AsCl₆KZn (#149) | r2SCAN+rVV10 shifted to the HSE06 gap | threshold energy for direct absorption of 1 per micrometer: 4.42 eV | calculated absorption onset relative to the band gap: 0.01 eV | threshold energy for direct absorption of 10 per micrometer: 4.49 eV | direct optical absorption coefficient α at λ = 589 nm: 0.00 per μm | η_max of an ideal 0.5 μm thick solar cell (direct transitions only): 0.0 %
F₁₂GeS₂ (#58) | r2SCAN+rVV10 shifted to the HSE06 gap | threshold energy for direct absorption of 1 per micrometer: 7.31 eV | calculated absorption onset relative to the band gap: 0.06 eV | threshold energy for direct absorption of 10 per micrometer: 7.51 eV | direct optical absorption coefficient α at λ = 589 nm: 0.00 per μm | η_max of an ideal 0.5 μm thick solar cell (direct transitions only): 0.0 %
C₁₃H₁₃NOS (#4) | r2SCAN+rVV10 shifted to the HSE06 gap | threshold energy for direct absorption of 1 per micrometer: 3.94 eV | calculated absorption onset relative to the band gap: 0.05 eV | threshold energy for direct absorption of 10 per micrometer: 3.95 eV | direct optical absorption coefficient α at λ = 589 nm: 0.00 per μm | η_max of an ideal 0.5 μm thick solar cell (direct transitions only): 0.1 %
RaGaAlO4 (P321) | r2SCAN shifted to the HSE06 gap | threshold energy for direct absorption of 1 per micrometer: 5.12 eV | calculated absorption onset relative to the band gap: 0.20 eV | threshold energy for direct absorption of 10 per micrometer: 5.87 eV | direct optical absorption coefficient α at λ = 589 nm: 0.00 per μm | η_max of an ideal 0.5 μm thick solar cell (direct transitions only): 0.0 %
CaIn₂I₄ (calcium indium iodide) (#12) | r2SCAN+rVV10 shifted to the HSE06 gap | threshold energy for direct absorption of 1 per micrometer: 3.04 eV | calculated absorption onset relative to the band gap: 0.17 eV | threshold energy for direct absorption of 10 per micrometer: 3.16 eV | direct optical absorption coefficient α at λ = 589 nm: 0.00 per μm | η_max of an ideal 0.5 μm thick solar cell (direct transitions only): 3.8 %
BaSr5S6 (C2/m) | r2SCAN+rVV10 shifted to the HSE06 gap | threshold energy for direct absorption of 1 per micrometer: 3.75 eV | calculated absorption onset relative to the band gap: 0.39 eV | threshold energy for direct absorption of 10 per micrometer: 4.00 eV | direct optical absorption coefficient α at λ = 589 nm: 0.00 per μm | η_max of an ideal 0.5 μm thick solar cell (direct transitions only): 0.3 %
IO₃ScSr₂ (#129) | r2SCAN+rVV10 shifted to the HSE06 gap | threshold energy for direct absorption of 1 per micrometer: 5.33 eV | calculated absorption onset relative to the band gap: 0.35 eV | threshold energy for direct absorption of 10 per micrometer: 6.01 eV | direct optical absorption coefficient α at λ = 589 nm: 0.00 per μm | η_max of an ideal 0.5 μm thick solar cell (direct transitions only): 0.0 %
HfKNO (#29) | r2SCAN shifted to the HSE06 gap | threshold energy for direct absorption of 1 per micrometer: 4.90 eV | calculated absorption onset relative to the band gap: 0.60 eV | threshold energy for direct absorption of 10 per micrometer: 5.13 eV | direct optical absorption coefficient α at λ = 589 nm: 0.00 per μm | η_max of an ideal 0.5 μm thick solar cell (direct transitions only): 0.0 %